KCuTiSe2S (Cmcm, no. 63), neutral copper vacancy defect, Cu-rich chemical potentials by r2SCAN => E_f 0.8 eV
Ge2O3(TeO3) (P31m, no. 157) by G₀W₀@r²SCAN (with r²SCAN's spin-orbit coupling added) => calculated spin-orbit-corrected G0W0 minimum direct gap 3.41 eV, calculated G₀W₀+SOC gap difference E_g(direct) − E_g(fundamental) 0.03 eV
BiP5 (R3, no. 146) by HSE06 => calculated energy band gap 1.9 eV
Ba7CrNb16O48 (Pm) by r²SCANh => atomic volume 14 Å³/atom
Er3Zn4Si4 (P-3m1, no. 164) by a learned potential, on slabs that it relaxed and DFT didn't => ⟨γ⟩_Wulff (MLIP-relaxed slabs, not DFT-relaxed) 1.17 J m-2, relative area of the predominant {hkl} family on the equilibrium crystal shape (ECS), from MLIP-optimized slabs without DFT reoptimization 34 %, equilibrium morphology flatness from MLFF-optimised slabs without DFT re-optimisation 1.58, equilibrium crystal shape (ECS) elongation from MLFF-relaxed slabs without DFT relaxation 1, equilibrium morphology sphericity (slabs optimised by ML potential, not by DFT) 0.90
Mg2PI (P-3m1, no. 164) by HSE06 => ΔE_f -0.9 eV/atom
GdFeO3-type BiRhO3 by HSE06 => ΔE_f -1.0 eV/atom
zinc-blende AgI by HSE06 => calculated smallest direct gap 2.50 eV [experiment: band gap 2.8 eV (zincblende)]